Computed values

| crystal | symmetry | case | theory | remark | surface energy [J/m^2] |
|---|---|---|---|---|---|
| (100) LaSbTe surface | P4/nmm | 6.5 Å thick | DFT-r2SCAN | doubtful: it includes the strain energy of another functional's geometry | 0.94 |